Calculated properties

Ti2MnRh9 (P4/mmm) | r²SCAN | maximum local spin magnetic moment μ_spin within a sphere: 3.75 Bohr magnetons
CeCrGe3 (P63/mmc, no. 194) | r²SCAN | maximum local spin magnetic moment μ_spin within a sphere: 2.73 Bohr magnetons | E(best non-AM order) − E(best AM order): -45 meV per magnetic atom
CrAsO4 (Cmmm) | r2SCAN+U | maximum local spin magnetic moment μ_spin within a sphere: 2.35 Bohr magnetons
SrMg2ReN4 (Pmn21, no. 31) | r²SCAN | maximum local spin magnetic moment μ_spin within a sphere: 0.34 Bohr magnetons | E(best non-AM order) − E(best AM order): -21 meV per magnetic atom
MoCrAs3 (C2/m, no. 12) | r²SCAN | maximum local spin magnetic moment μ_spin within a sphere: 2.35 Bohr magnetons
CuZn2TeO6 (P21/c) | r2SCAN+U | maximum local spin magnetic moment μ_spin within a sphere: 0.70 Bohr magnetons | E(best non-AM order) − E(best AM order): -3.0 meV per magnetic atom
CsUIrS3 (Cmcm, no. 63) | r2SCAN+rVV10 | maximum local spin magnetic moment μ_spin within a sphere: 1.39 Bohr magnetons
alpha-Sr2CrO4 (I4/mmm, no. 139) | r2SCAN+U | maximum local spin magnetic moment μ_spin within a sphere: 1.67 Bohr magnetons